At the r²SCAN level, chromium at the Σ3 (112)[1$\bar{1}$0] symmetric tilt grain boundary in fcc rhodium (most stable site, solute coverage of 1 atom per 0.71 nm²) shows a smallest Cr-Rh spacing around the Cr solute of 2.64 Å, a Bader partial charge of the Cr impurity atom of 1.02 e, a Hirshfeld-partitioned magnetic moment of solute Cr of 2.51 μ_B and an atomic volume of the Cr solute (Voronoi) of 13.4 Å3.